α-cristobalite SiO2(101) with a single-silanol density of 4.9 nm⁻², band of the Se-H stretch of SeH bonded to Hf (one mode per cell) at the reacting site after the step O-HfCl3* + H2Se → O-HfCl2(SeH)* + HCl (earlier: HfCl4 binds at O-H and loses Cl as HCl), supercell cross-section 1.6 nm² by rev-vdW-DF2 (remark: not checked against measurements; the product may have lower forms) -> integrated IR absorption intensity per cell, polarised along the surface normal 3.1 km/mol